Simulation summary

BaPdZn (P-6m2)
functional: r²SCAN
unscreened Drude plasma energy: 4.00 eV
lowest principal unscreened plasma frequency: 3.28 eV
ħω of the lowest plasmon: 6.20 eV
−ε1/ε2 at 633 nm: 0.39
αs (opaque sample): 45 %
fraction of daylight transmitted by a 10-nm-thick film: 37 %

Ni₆SiB₂ (Immm, No. 71)
functional: r²SCAN
unscreened Drude plasma energy: 3.02 eV
lowest principal unscreened plasma frequency: 2.82 eV
ħω of the lowest plasmon: 21.75 eV
−ε1/ε2 at 633 nm: 0.27
αs (opaque sample): 37 %
fraction of daylight transmitted by a 10-nm-thick film: 26 %

HfGa12 (Im-3)
functional: r²SCAN
unscreened Drude plasma energy: 5.69 eV
ħω of the lowest plasmon: 14.13 eV
−ε1/ε2 at 633 nm: 0.97
αs (opaque sample): 19 %
fraction of daylight transmitted by a 10-nm-thick film: 8 %
average interband ε₂ between 800 and 2500 nm: 107

Eu2Ru2O7 (Fd-3m)
functional: r²SCAN
unscreened Drude plasma energy: 0.96 eV
αs (opaque sample): 74 %
fraction of daylight transmitted by a 10-nm-thick film: 63 %
average interband ε₂ between 800 and 2500 nm: 6.1

CuAg₂Ga₈ (Immm, No. 71)
functional: r²SCAN
unscreened Drude plasma energy: 6.71 eV
lowest principal unscreened plasma frequency: 5.10 eV
ħω of the lowest plasmon: 13.22 eV
−ε1/ε2 at 633 nm: 1.1
αs (opaque sample): 19 %
fraction of daylight transmitted by a 10-nm-thick film: 12 %

BaAg₆P₂ (P4/mmm, No. 123)
functional: r²SCAN
unscreened Drude plasma energy: 4.02 eV
lowest principal unscreened plasma frequency: 3.64 eV
−ε1/ε2 at 633 nm: 0.05
αs (opaque sample): 50 %
fraction of daylight transmitted by a 10-nm-thick film: 42 %
width of the photon-energy range with hyperbolic dispersion: 0.00 eV

Ag₅Te₃ (I4/mcm, No. 140)
functional: r²SCAN+rVV10
unscreened Drude plasma energy: 2.97 eV
lowest principal unscreened plasma frequency: 2.43 eV
ħω of the lowest plasmon: 1.16 eV
width of the transparency window above the plasmon: 0.00 eV
αs (opaque sample): 61 %
fraction of daylight transmitted by a 10-nm-thick film: 29 %

Sc₅Ga₂Ge₂ (Cmce, No. 64)
functional: r²SCAN
unscreened Drude plasma energy: 2.20 eV
lowest principal unscreened plasma frequency: 2.07 eV
ħω of the lowest plasmon: 15.22 eV
−ε1/ε2 at 633 nm: 0.02
αs (opaque sample): 47 %
fraction of daylight transmitted by a 10-nm-thick film: 35 %

Ca₃Zn₁₁ (Immm, No. 71)
functional: r²SCAN
unscreened Drude plasma energy: 4.66 eV
lowest principal unscreened plasma frequency: 4.17 eV
ħω of the lowest plasmon: 11.54 eV
−ε1/ε2 at 633 nm: 0.84
αs (opaque sample): 28 %
fraction of daylight transmitted by a 10-nm-thick film: 24 %

Ag2Zn7Ga2 (C2/m)
functional: r²SCAN
unscreened Drude plasma energy: 7.03 eV
lowest principal unscreened plasma frequency: 6.33 eV
ħω of the lowest plasmon: 11.75 eV
−ε1/ε2 at 633 nm: 0.84
αs (opaque sample): 22 %
fraction of daylight transmitted by a 10-nm-thick film: 14 %

YCu₈Zn₃ (P3m1, No. 156)
functional: r²SCAN
unscreened Drude plasma energy: 4.31 eV
lowest principal unscreened plasma frequency: 3.53 eV
ħω of the lowest plasmon: 11.53 eV
−ε1/ε2 at 633 nm: 0.91
αs (opaque sample): 27 %
fraction of daylight transmitted by a 10-nm-thick film: 29 %

ScHf3Ni4 (Pm)
functional: r²SCAN
unscreened Drude plasma energy: 3.13 eV
lowest principal unscreened plasma frequency: 2.99 eV
ħω of the lowest plasmon: 16.11 eV
αs (opaque sample): 42 %
fraction of daylight transmitted by a 10-nm-thick film: 23 %
width of the photon-energy range with hyperbolic dispersion: 0.00 eV

Ca2NiCu3Ge4 (P-4m2)
functional: r²SCAN
unscreened Drude plasma energy: 5.65 eV
lowest principal unscreened plasma frequency: 4.14 eV
ħω of the lowest plasmon: 14.55 eV
−ε1/ε2 at 633 nm: 1.1
αs (opaque sample): 33 %
fraction of daylight transmitted by a 10-nm-thick film: 45 %

Mg₂Cu₂Ga (Immm, No. 71)
functional: r²SCAN
unscreened Drude plasma energy: 6.77 eV
lowest principal unscreened plasma frequency: 5.14 eV
ħω of the lowest plasmon: 12.96 eV
−ε1/ε2 at 633 nm: 1.3
αs (opaque sample): 27 %
fraction of daylight transmitted by a 10-nm-thick film: 38 %

MgPt₂Zn₆ (C2/m, No. 12)
functional: r²SCAN
unscreened Drude plasma energy: 6.48 eV
lowest principal unscreened plasma frequency: 5.70 eV
ħω of the lowest plasmon: 14.86 eV
−ε1/ε2 at 633 nm: 0.41
αs (opaque sample): 31 %
fraction of daylight transmitted by a 10-nm-thick film: 23 %

Nb₃CuC (Cmcm, No. 63)
functional: r²SCAN
unscreened Drude plasma energy: 3.17 eV
lowest principal unscreened plasma frequency: 2.27 eV
ħω of the lowest plasmon: 19.79 eV
αs (opaque sample): 43 %
fraction of daylight transmitted by a 10-nm-thick film: 21 %
width of the photon-energy range with hyperbolic dispersion: 0.00 eV

LaRhGa₄ (Cmcm, No. 63)
functional: r²SCAN
unscreened Drude plasma energy: 4.45 eV
lowest principal unscreened plasma frequency: 3.10 eV
ħω of the lowest plasmon: 13.81 eV
−ε1/ε2 at 633 nm: 0.35
αs (opaque sample): 35 %
fraction of daylight transmitted by a 10-nm-thick film: 21 %

uranium beryllide (Fm3̄c, No. 226)
functional: r²SCAN
unscreened Drude plasma energy: 2.31 eV
ħω of the lowest plasmon: 17.58 eV
αs (opaque sample): 43 %
fraction of daylight transmitted by a 10-nm-thick film: 27 %
average interband ε₂ between 800 and 2500 nm: 42
experimental value: plasma energy = 5.9 eV (free-carrier plasma energy, reflectivity)

CaIrSb (Pnma, No. 62)
functional: r²SCAN
unscreened Drude plasma energy: 3.76 eV
lowest principal unscreened plasma frequency: 3.04 eV
ħω of the lowest plasmon: 16.25 eV
−ε1/ε2 at 633 nm: 0.13
αs (opaque sample): 46 %
fraction of daylight transmitted by a 10-nm-thick film: 44 %

SrMg₁₁Ni (C2/m, No. 12)
functional: r²SCAN
unscreened Drude plasma energy: 4.60 eV
lowest principal unscreened plasma frequency: 4.36 eV
ħω of the lowest plasmon: 10.70 eV
−ε1/ε2 at 633 nm: 1.2
αs (opaque sample): 21 %
fraction of daylight transmitted by a 10-nm-thick film: 24 %

La₂Au₆Sn (P3̄m1, No. 164)
functional: r²SCAN
unscreened Drude plasma energy: 3.89 eV
lowest principal unscreened plasma frequency: 3.17 eV
ħω of the lowest plasmon: 10.92 eV
−ε1/ε2 at 633 nm: 0.35
αs (opaque sample): 36 %
fraction of daylight transmitted by a 10-nm-thick film: 27 %

TaMoGaC (P3̄m1, No. 164)
functional: r²SCAN
unscreened Drude plasma energy: 4.52 eV
lowest principal unscreened plasma frequency: 1.84 eV
ħω of the lowest plasmon: 21.22 eV
αs (opaque sample): 44 %
fraction of daylight transmitted by a 10-nm-thick film: 30 %
width of the photon-energy range with hyperbolic dispersion: 0.00 eV

Mn₄ZnAlC₂ (P6̄m2, No. 187)
functional: r²SCAN
unscreened Drude plasma energy: 2.36 eV
lowest principal unscreened plasma frequency: 2.23 eV
ħω of the lowest plasmon: 14.11 eV
αs (opaque sample): 45 %
fraction of daylight transmitted by a 10-nm-thick film: 23 %
width of the photon-energy range with hyperbolic dispersion: 0.00 eV

MgZrFe₄ (F4̄3m, No. 216)
functional: r²SCAN
unscreened Drude plasma energy: 3.56 eV
ħω of the lowest plasmon: 15.16 eV
−ε1/ε2 at 633 nm: 0.04
αs (opaque sample): 39 %
fraction of daylight transmitted by a 10-nm-thick film: 23 %
average interband ε₂ between 800 and 2500 nm: 48